Computed values

Crystal & Case & Functional & Remark & Result \\
\hline
O_i near the a-HfO2/a-In2O3 interface & 6.9 Å from interface 1 in a-In2O3, bonded to 2 O for q = +2 and to 4 In for q = -2 & HSE06 & one site in one model; the glass itself may hold the carrier; its depth differs with its charge; this method missed its lab check & E_t − E_v (+2/0), a-In2O3 1.38 eV; E_CBM(a-In2O3) − ε(+2/0) 0.65 eV; E_t − E_v (+2/0), a-HfO2 1.57 eV; E_CBM(a-HfO2) − ε(+2/0) 3.98 eV; E_t − E_v (0/-2), a-In2O3 1.90 eV; E_CBM(a-In2O3) − ε(0/-2) 0.14 eV \\
a 5-layer stack of InSe in AbbA BccB AbbA BccB CaaC stacking & sites lettered from the bottom, anions in capitals & r2SCAN+rVV10 & not checked against measurements & E_CBM(Γ) − E_vac (top side) -4.576 eV; fraction of the CBM probability density in layer 1 from the bottom 14 %; fraction of the CBM probability density in layer 2 from the bottom 24 %; fraction of the CBM probability density in layer 3 from the bottom 26 %; fraction of the CBM probability density in layer 4 from the bottom 22 %; fraction of the CBM probability density in layer 5 from the bottom 14 % \\